formula	symmetry	method	V/N [Å³ per atom]
TiP2O6F2	P-3m1	rVV10	13.0